Calculated properties

PET-OMAD-S (machine-learned potential) gives MgTlH3 (Pm-3m) (+3% biaxial strain in the (110) plane, other dimensions held) a ΔE vs. the undeformed cell of 6.403 meV/atom and a mean biaxial stress (tension positive) of 2.580 GPa.
RPBE predicts that rhombohedral BaTiO3 (R3m) (-1.5% uniaxial strain along [0001]) has a ΔE vs. the undeformed cell of 1.586 meV/atom and a σ (uniaxial, tension positive) of -2.475 GPa.
PET-OMAD-S (machine-learned potential) gives a 2D slab of Bi4SeTe5 (uniaxially strained by -1% along a shortest lattice vector) a ΔE vs. the undeformed cell of 0.384 meV/atom and a 2D uniaxial stress σ (positive in tension) of -0.378 N/m.
PET-MAD-S 1.6 (machine-learned potential) predicts that K3P (P6_3/mmc, no. 194) (sheared by +5.4% between the [1-100] and [0001] axes) has a ΔE vs. the undeformed cell of 2.253 meV/atom and a shear stress component of 0.335 GPa.
rev-vdW-DF2 predicts that GeBiSbTe4 (R3m, no. 160) (+1.6% [1-100] uniaxial strain) has a ΔE vs. the undeformed cell of 1.070 meV/atom and a σ (uniaxial, tension positive) of 0.698 GPa.
DFT-PBE predicts that a 2D slab of InTeI (uniaxially strained by +1.5% along a shortest lattice vector) has a ΔE vs. the undeformed cell of 0.816 meV/atom and a 2D uniaxial stress σ (positive in tension) of 0.313 N/m.
DFT-PBE gives Cs3La3Si2I4 (Cc, no. 9) (biaxially strained by -0.5% in the (001) plane) a ΔE vs. the undeformed cell of 0.203 meV/atom and a mean biaxial stress (tension positive) of -0.143 GPa.
DFT-PBE predicts that MgCu4Sn (F-43m, no. 216) ([110] axis strained by +1.5%, remaining dimensions unchanged) has a ΔE vs. the undeformed cell of 1.527 meV/atom and a σ (uniaxial, tension positive) of 2.415 GPa.
SevenNet-0 (machine-learned potential) predicts that Ag2CuSn (Pm, no. 6) (biaxially strained by +1.2% in the (001) plane) has a ΔE vs. the undeformed cell of 0.963 meV/atom and a mean biaxial stress (tension positive) of 0.721 GPa.
DFT-PBEsol gives Cs2SnI6 double perovskite (biaxially strained by -1% in the (001) plane) a ΔE vs. the undeformed cell of 0.273 meV/atom and a mean biaxial stress (tension positive) of -0.132 GPa.
DFT (LDA) predicts that SnSi5 (P2_1/m, no. 11) (biaxially strained by -2% in the (001) plane) has a ΔE vs. the undeformed cell of 8.568 meV/atom and a mean biaxial stress (tension positive) of -3.104 GPa.
SevenNet-l3i5 (machine-learned potential) gives Si3C5 (P-43m, no. 215) (biaxially strained by -2.25% in the (001) plane) a ΔE vs. the undeformed cell of 12.12 meV/atom and a mean biaxial stress (tension positive) of -9.319 GPa.
PET-OMAD-S (machine-learned potential) gives RbO4Cl (F-43m, no. 216) (biaxially strained by +2.4% in the (001) plane) a ΔE vs. the undeformed cell of 1.110 meV/atom and a mean biaxial stress (tension positive) of 0.348 GPa.
GFN1-xTB (tight binding) predicts that MnP-type NiSi (sheared by +3.38% between the [100] and [010] axes) (remark: doubtful: it relaxed to a cell whose proportions differ from the given one's by over 8%) has a ΔE vs. the undeformed cell of 1.746 meV/atom and a shear stress component of 1.247 GPa.
DFT-PBE gives HfZr2SnO8 (Amm2, no. 38) (biaxially strained by -1% in the (010) plane) a ΔE vs. the undeformed cell of 1.829 meV/atom and a mean biaxial stress (tension positive) of -2.328 GPa.
PBE+D3(BJ) gives 4H-SnSe2 (P63mc) (-4.5% biaxial strain in the (0001) plane) a ΔE vs. the undeformed cell of 43.40 meV/atom and a mean biaxial stress (tension positive) of -6.503 GPa.